DFT results

Calculations on the band of the bend of GeH bonded to Ge and two Si (2 modes per cell) at the reacting site before the step Cl* + H* → HCl(g) (at the two atoms of one dimer (Ge-Cl and Ge-H)) on otherwise clean Si(001)-(2×1) surface (2.4 nm² cell) with r2SCAN+rVV10 yield a harmonic wavenumber of the band's lowest mode of 534 cm-1 and a harmonic wavenumber of the band's highest mode of 569 cm-1.
With r2SCAN+rVV10, we obtain for the band of the antisymmetric deformation of CH3 bonded to Si (2 modes per cell) at the reacting site after the step N-H* + SiMe2(NMe2)2 → N-SiMe(NMe2)2* + CH4 on β-Si3N4(0001) with 6.0 NH2 and 6.0 NH per nm² (1.5 nm² cell) (remark: such values missed their lab check in r2SCAN+rVV10; the product may have lower forms) a harmonic wavenumber of the band's lowest mode of 1444 cm-1 and a harmonic wavenumber of the band's highest mode of 1454 cm-1.
Calculations on the band of the umbrella of CH3 bonded to Si (3 modes per cell) at the reacting site after the step N-H* + SiMe3(NMe2) → N-SiMe3* + HNMe2 on α-cristobalite SiO2(101) with 4.9 NH2 per nm² (1.6 nm² cell) with r2SCAN+rVV10 (remark: such values missed their lab check in r2SCAN+rVV10; one of several forms of this termination; the product may have lower forms) yield a harmonic wavenumber of the band's lowest mode of 1251 cm-1, a harmonic wavenumber of the band's highest mode of 1266 cm-1, a harmonic wavenumber (as seen by a field normal to the surface) of 1262 cm-1 and a harmonic wavenumber (as seen by a field parallel to the surface) of 1255 cm-1.
Calculations on the band of the rock of GeH3 bonded to Ge (2 modes per cell) at the reacting site before the step GeH3* → GeH* + H2(g) (at two bonded surface atoms (Ge-GeH3 and Ge-H)) on otherwise H-covered Ge(110) (1.4 nm² cell) with r2SCAN+rVV10 yield a harmonic wavenumber of the band's lowest mode of 452 cm-1 and a harmonic wavenumber of the band's highest mode of 464 cm-1.